## Sn4P3 [R-3m]
rev-vdW-DF2 results
total magnetic moment per atom: 0.00 μ_B/atom